First-principles data

r2SCAN run on near-interface Sn_Ga plus F in an a-Al2O3/a-InGaZnO4 stack, depth in a-InGaZnO4 = 0.6 Å, relative to interface 1 (remark: one site in one model; not checked against measurements) finished: binding energy (positive if bound) relative to interstitial F 6.3 Å into the amorphous InGaZnO4, Fermi level at the VBM of amorphous InGaZnO4 = -1.72 eV, binding energy (positive if bound) relative to interstitial F 6.3 Å into the amorphous InGaZnO4, Fermi level at mid-gap of amorphous InGaZnO4 = -0.94 eV